Computed values

formula	space group	case	measured	method	formation energy [eV/atom]
Mg<sub>5</sub>Co<sub>2</sub>O<sub>8</sub>	Immm, no. 71	-	-	r2SCAN+U	-2.41
Rh<sub>2</sub>In<sub>3</sub>Te	Fmm2, no. 42	-	-	r2SCAN	-0.36
KDySiO<sub>4</sub>	Pnma, no. 62	-	-	r2SCAN	-3.19
CoV<sub>3</sub>N<sub>4</sub>	P6<sub>3</sub>/mmc, no. 194	-	-	r2SCAN	-0.98
Cu<sub>4</sub>Zn<sub>2</sub>InO<sub>8</sub>	I4/mmm, no. 139	-	-	r2SCAN	-1.04
Hg<sub>3</sub>WO<sub>5</sub>	P3, no. 143	-	-	r2SCAN	-1.17
monoclinic FeMoO₄	P2/c, no. 13	-	FeMoO4 (phase not stated): formation enthalpy -1075 kJ/mol (298 K)	r2SCAN+U	-1.85
Tc3Ge2As	Pnma	-	-	r2SCAN+rVV10	-0.16
Sr<sub>5</sub>Bi<sub>2</sub>O<sub>2</sub>	Pbam, no. 55	-	-	r2SCAN	-1.96
Y5IrTe4	C2/m	-	-	r2SCAN	-1.47
MgIn2S4	I-42m	-	-	HSE06	-0.94
KTl<sub>7</sub>U<sub>2</sub>O<sub>10</sub>	Pm, no. 6	-	-	r2SCAN	-1.90
Ti3TaW2C6	P63mc	-	-	r2SCAN	-0.69
MgAl<sub>3</sub>B<sub>3</sub>O<sub>10</sub>	P-1, no. 2	-	-	r2SCAN	-2.95
Ga<sub>2</sub>ZrSe<sub>4</sub>	P-6m2, no. 187	-	-	HSE06	-0.92
TlCo<sub>3</sub>O<sub>6</sub>	C2/m, no. 12	-	-	r2SCAN	-1.18
Ga(SO<sub>4</sub>)F	C2/c, no. 15	-	-	r2SCAN+rVV10	-1.92
YHf2NbC2N2	R-3m	-	-	r2SCAN	-1.45
GeSi<sub>15</sub>C<sub>16</sub>	P3m1, no. 156	-	-	r2SCAN+rVV10	-0.28
K<sub>2</sub>C<sub>6</sub>ON<sub>8</sub>	Fddd, no. 70	-	-	r2SCAN	-0.30
HfN	P6<sub>3</sub>/mmc, no. 194	ISPIN = 1	HfN (B1, Fm-3m): formation enthalpy -88.2 kcal/mol (298 K)	r2SCAN	-1.77
Mg<sub>3</sub>Ga<sub>8</sub>As<sub>10</sub>	P3m1, no. 156	-	-	r2SCAN	-0.48
ThRh<sub>2</sub>Au	P4/mmm, no. 123	ISPIN = 1	-	r2SCAN	-0.81
AcFe<sub>2</sub>Al<sub>9</sub>	P6/mmm, no. 191	-	-	r2SCAN	-0.29